At the r2SCAN+rVV10 level, a free-standing (100) slab of polar orthorhombic (Pca21) Hf$_{0.5}$Zr$_{0.5}$O$_2$ with 8 cation layers (P ∥ c, alternating Hf/Zr planes, 2 H$_2$O(ads)/26 Å² on each face) (remark: not checked against measurements; sensitive to the arrangement of H; the k-mesh can miss a band edge) shows an electron affinity from the bulk CBM at the positive polar surface of 1.55 eV and an E$_{ea}$ relative to the bulk conduction-band edge (negatively polarised face) of 1.98 eV.
At the HSE06 on r2SCAN+rVV10 geometries level, a vacuum-separated HfO$_2$ (100) slab containing 4 cation planes and constructed from the nonpolar orthorhombic structure (space group Pbcn) (pristine surface, indexed using lattice parameters 4.9, 5.7 and 5.2 Å) (remark: not checked against measurements; the k-mesh can miss a band edge) shows an electron affinity (EA) based on the bulk conduction band edge, averaged over the top and bottom surfaces of 2.41 eV.
At the r2SCAN+rVV10 level, a free-standing (100) film of 6 cation layers cut from antipolar orthorhombic (Pbca) ZrO2 (indexed on a 10.1 × 5.3 × 5.1 Å cell, with 1 H2O taken up on each face per 27 Å² cell) (remark: not checked against measurements; sensitive to the arrangement of H; the k-mesh can miss a band edge) shows an electron affinity (EA) based on the bulk conduction band edge, averaged over the top and bottom surfaces of 2.67 eV.